DFT results

With OFR2, we obtain for cesium potassium vanadium nitride (CsKV₂N₄) (space group I4̄m2) an energy of mixing from CsVN2 and KVN2 in the Fd-3m structure of -3.419 meV/atom.
Calculations on cesium potassium vanadium nitride (CsK₃V₄N₈) (space group P4̄m2) with r2SCAN (remark: doubtful: the cell and its end members may not have kept one structure) yield an energy of mixing from CsVN2 and KVN2 in the Fd-3m structure of -1.977 meV/atom.